r²SCAN+rVV10 with HSE06 band edges predicts that Fm-3m Ag(111)/P-3m1 BaMg2As2(0001) (remark: this method failed a lab check: a barrier's change between two metals on one substrate) has a Schottky barrier to the conduction band of 0.590 eV and a Schottky barrier to the valence band of 0.983 eV.
r²SCAN+rVV10 with HSE06 band edges predicts that I4/mmm In(110) on P-31m CdAs2O6(10-12) (remark: this method failed a lab check: a barrier's change between two metals on one substrate) has a Schottky barrier to the conduction band of 0.506 eV and a Schottky barrier to the valence band of 3.72 eV.
r²SCAN with hybrid band edges predicts that an a-Nb0.7Ti0.3O2.35/GaN stack (remark: a learned potential made the glass; this method failed a lab check: barrier for electrons) has a conduction band offset (CBO, the insulator relative to the semiconductor) of 0.715 eV.
r²SCAN+rVV10 with HSE06 band edges gives Al(001)/SrF2(110) a Schottky barrier to the conduction band of 3.18 eV.
r²SCAN+rVV10 with HSE06 band edges gives single-layer WSi2N4 on a ZrSiS electrode (remark: this method failed a lab check: a barrier's change between two contacts, against spectra) a Schottky barrier to the conduction band of 1.89 eV and a Schottky barrier to the valence band of 0.800 eV.
r²SCAN+rVV10 with HSE06 band edges gives Fm-3m Al(111)/P-1 HfZrO4(101) [baddeleyite (-101)] (remark: this method failed a lab check: a barrier's change between two metals on one substrate) a Schottky barrier to the conduction band of 1.05 eV and a Schottky barrier to the valence band of 4.32 eV.
r²SCAN+rVV10 with HSE06 band edges gives Fm-3m Pd(111)/P6_3/mmc Zr2N2S(0001) (remark: this method failed a lab check: a barrier's change between two metals on one substrate) a Schottky barrier to the conduction band of 0.201 eV and a Schottky barrier to the valence band of 1.23 eV.
r²SCAN+rVV10 with HSE06 band edges predicts that C2/m TaSb2(20-1)/I4/mmm K2MgH4(001) (remark: this method failed a lab check: a barrier's change between two metals on one substrate) has a Schottky barrier to the conduction band of 4.05 eV and a Schottky barrier to the valence band of 0.557 eV.
r²SCAN with HSE06 band edges predicts that the interface between Yb3Ge5 and InP(110) (remark: this method failed a lab check: a barrier's change between two contacts on one III–V crystal; this method failed a lab check: a barrier's change between two nitrides or other such compounds on Si or Ge) has a Schottky barrier to the conduction band of 0.231 eV and a Schottky barrier to the valence band of 1.11 eV.
r²SCAN with hybrid band edges predicts that an a-Zn0.9Hf0.1O1.1/GaN stack (remark: a learned potential made the glass; this method failed a lab check: barrier for electrons) has a conduction band offset (CBO, the insulator relative to the semiconductor) of -0.464 eV.
r²SCAN+rVV10 with HSE06 band edges predicts that I4_1/amd Sn(101)/P2_12_12_1 BaSiO3(001), coincidence cell 2 (remark: this method failed a lab check: a barrier's change between two metals on one substrate) has a Schottky barrier to the conduction band of 2.57 eV and a Schottky barrier to the valence band of 3.88 eV.
r²SCAN with HSE06 band edges predicts that Mo on CdS(10-10) (remark: this method failed a lab check: a barrier's change between two contacts on one III–V crystal; this method failed a lab check: a barrier's change between two nitrides or other such compounds on Si or Ge) has a Schottky barrier to the conduction band of 0.0265 eV and a Schottky barrier to the valence band of 2.14 eV.
r²SCAN+rVV10 with HSE06 band edges predicts that Fm-3m YSe(100) on I-42d SiO2(001), fit 2 (remark: this method failed a lab check: a barrier's change between two metals on one substrate) has a Schottky barrier to the conduction band of 2.39 eV and a Schottky barrier to the valence band of 5.44 eV.
r²SCAN+rVV10 with HSE06 band edges predicts that P213 CoSi(100) on Pna21 ZnCl2(010) (remark: this method failed a lab check: a barrier's change between two metals on one substrate) has a Schottky barrier to the conduction band of 2.09 eV and a Schottky barrier to the valence band of 3.48 eV.
r²SCAN+rVV10 with HSE06 band edges predicts that Fm-3m Cu(100)/I4/mmm Sr4P2O(001) (remark: this method failed a lab check: a barrier's change between two metals on one substrate) has a Schottky barrier to the conduction band of 0.509 eV and a Schottky barrier to the valence band of 1.40 eV.
r²SCAN+rVV10 with HSE06 band edges gives single-layer GaSe on an Ag(100) electrode (remark: this method failed a lab check: a barrier's change between two contacts, against spectra) a Schottky barrier to the conduction band of 0.569 eV and a Schottky barrier to the valence band of 2.42 eV.
r²SCAN+rVV10 with HSE06 band edges predicts that P4/mmm TiAl(110)/P2_1/c SrNb2O6(011) (remark: this method failed a lab check: a barrier's change between two metals on one substrate) has a Schottky barrier to the conduction band of 0.541 eV and a Schottky barrier to the valence band of 3.97 eV.
r²SCAN+rVV10 with HSE06 band edges predicts that Cmcm TiSi2(010)/Pmmn CrSBr(001) (remark: this method failed a lab check: a barrier's change between two metals on one substrate) has a Schottky barrier to the conduction band of 0.271 eV and a Schottky barrier to the valence band of 1.46 eV.
r²SCAN+rVV10 with HSE06 band edges predicts that single-layer MoS2 on a Ni(111) electrode (remark: this method failed a lab check: a barrier's change between two contacts, against spectra) has a Schottky barrier to the conduction band of 0.784 eV and a Schottky barrier to the valence band of 1.29 eV.
r²SCAN with HSE06 band edges predicts that the interface between LaSi2 and BP(110) (remark: this method failed a lab check: a barrier's change between two contacts on one III–V crystal; this method failed a lab check: a barrier's change between two nitrides or other such compounds on Si or Ge) has a Schottky barrier to the conduction band of 1.46 eV and a Schottky barrier to the valence band of 0.489 eV.
r²SCAN with HSE06 band edges gives the interface between RhSi and Ge(110) a Schottky barrier to the conduction band of 0.665 eV and a Schottky barrier to the valence band of -0.0119 eV.
r²SCAN+rVV10 with HSE06 band edges gives I4/mmm Pt2Si(100)/P-3m1 CaMg2Sb2(0001), coincidence cell 2 (remark: this method failed a lab check: a barrier's change between two metals on one substrate) a Schottky barrier to the conduction band of 0.703 eV and a Schottky barrier to the valence band of 0.472 eV.
r²SCAN+rVV10 with HSE06 band edges gives Fm-3m Cu(111)/Fmmm Rb2P3(111) (remark: this method failed a lab check: a barrier's change between two metals on one substrate) a Schottky barrier to the conduction band of 0.869 eV and a Schottky barrier to the valence band of 0.487 eV.
r²SCAN+rVV10 with HSE06 band edges predicts that P-6m2 MoC(10-11)/P4_2/n Ag4SiO4(101) (remark: this method failed a lab check: a barrier's change between two metals on one substrate) has a Schottky barrier to the conduction band of 0.463 eV and a Schottky barrier to the valence band of 1.34 eV.